Simulation summary

crystal & symmetry & case & functional & remark & surface energy [J/m2] \\
\hline
In3Al2P4As & R3m & (11-20) surface, 6.1 Å film & PBEsol+D3(BJ) & doubtful: it includes the strain energy of another functional's geometry & 1.0 \\